DFT results

With LDA, we obtain for MnFe2PtNi8 [P4mm] a magnetization M of 1.2 μB/atom.

With SevenNet-l3i5 (machine-learned potential), we obtain for CdSnO3 [Pnma] a relative total energy (C2/m phase taken as zero) of -54.99 meV per atom.